When InAl2BP4 (space group Amm2, No. 38) is calculated with DFT (r2SCAN), the lowest q = 0 optical phonon frequency ν_opt (minus sign if imaginary) is 64.69 cm^-1, the mean κ_lat (T = 300 K) is 15.28 W/mK and the direction-averaged lattice contribution to the thermal conductivity at 300 K with every element isotopically pure is 15.34 W/mK. When CaRuPtSi2 (space group I-4m2, No. 119) is calculated with MACE-MPA-0 (machine-learned potential), the ΔE_f is -0.89 eV per atom.